Simulation summary

B2 RuAl (Pm-3m), vacancy of Al by DFT-PBEsol (remark: not checked against measurements) => elastic dipole P, with P$_{ij}$ = P δ$_{ij}$ (positive for expansion of the host) -8.3 eV